First-principles data

When Lu on the Hf site neighboring C on the O site in baddeleyite-type HfO2 (charge 0, spin 1/2, on the O site with 3 Hf at a mean 2.08 Å, about C1 symmetry, nucleus: O with 1 C at 1.47 Å and 3 Hf at 2.21 to 2.22 Å, 1.47 Å from the atom with the most spin) is calculated with DD-PBE0 on HSE06 geometries, the ¹⁷O isotropic hyperfine coupling constant is -9.23 MHz, the uniaxial hyperfine constant b of the oxygen-17 nucleus (A∥ = a + 2b) is -11.2 MHz, the ¹⁷O quadrupole coupling constant is -7.38 MHz and the Voronoi atomic spin population ρ is 0.068 electrons.
We ran HSE06 hybrid DFT on a H interstitial neighboring Mg on the Al site in theta-Al2O3 (charge +1, spin 1/2, on the Al site with 6 O at a mean 1.93 Å, about C1 symmetry, nucleus: O with 2 Al at 1.83 to 1.98 Å and 1 Mg at 2.11 Å, with the most spin) (remark: HSE06, which gave the structure, may spread the hole too far) and found that its ¹⁷O isotropic hyperfine coupling constant is -50.9 MHz, its uniaxial hyperfine constant b of the oxygen-17 nucleus (A∥ = a + 2b) is -121 MHz, its ¹⁷O quadrupole coupling constant is -13.7 MHz, its electric field gradient asymmetry parameter is 0.30, its Voronoi atomic spin population ρ is 0.803 electrons and its site-projected net spin of s character (PAW sphere) is 0.012 electrons.